First-principles data

optB88-vdW run on MoZn6 (space group Fm-3m, no. 225), copper atom occupying a zinc lattice site, substituted fraction x = 1/24 (remark: doubtful: it includes the strain energy of another functional's geometry) finished: substitution energy E_sub = 0.84 eV
DFT-r2SCAN run on SrCuZn3 (space group C2/c, no. 15), barium atom occupying a strontium lattice site, substituted fraction x = 1/6 finished: substitution energy E_sub = 0.31 eV
r2SCAN+SOC run on ZrPd2Sb (space group P6_3/mmc, no. 194), gallium atom occupying an antimony lattice site, substituted fraction x = 1/8 (remark: doubtful: it includes the strain energy of another functional's geometry) finished: substitution energy E_sub = -0.35 eV
DFT-r2SCAN run on CaB2GeO6 (space group R-3, no. 148), bismuth atom occupying a germanium lattice site, substituted fraction x = 1/4 finished: substitution energy E_sub = 3.55 eV
DFT (LDA) run on Y2Rh3Au (space group R-3m, no. 166), nickel atom occupying a gold lattice site, substituted fraction x = 1/4 (remark: doubtful: it includes the strain energy of another functional's geometry) finished: substitution energy E_sub = 0.06 eV
DFT-HSE06 run on NbPtSi (space group Pnma, no. 62), zinc atom occupying a platinum lattice site, substituted fraction x = 1/8 (remark: doubtful: it includes the strain energy of another functional's geometry) finished: substitution energy E_sub = 1.63 eV
DFT-PBEsol run on orthorhombic BaTiO3, lutetium atom occupying a barium lattice site, substituted fraction x = 1/8 finished: substitution energy E_sub = 0.34 eV
HSE06+D3(BJ) run on Sb2AsS2 (space group C2/m), Bi substituting for As, 1 in 6 finished: substitution energy E_sub = 0.33 eV